Calculated properties

According to HSE06 hybrid DFT, Ru incorporated on the Ga sublattice in CuAu-I Ga0.5Al0.5As (atomically ordered alloy) has a nearest-neighbor Ru-As distance (charge state +1) of 2.37 angstrom, an off-centre displacement of the Ru atom at charge +1 of 0.04 angstrom, a nearest-neighbor Ru-As distance (charge state 0) of 2.39 angstrom, an off-centre displacement of the Ru atom at charge 0 of 0.03 angstrom, a nearest-neighbor Ru-As distance (charge state -1) of 2.40 angstrom and an off-centre displacement of the Ru atom at charge -1 of 0.03 angstrom. According to r2SCAN+rVV10, interstitial Ru in α-As2Te3 (C2/m) has a nearest-neighbor Ru-As distance (charge state +2) of 2.37 angstrom and a nearest-neighbor Ru-As distance (charge state 0) of 2.42 angstrom.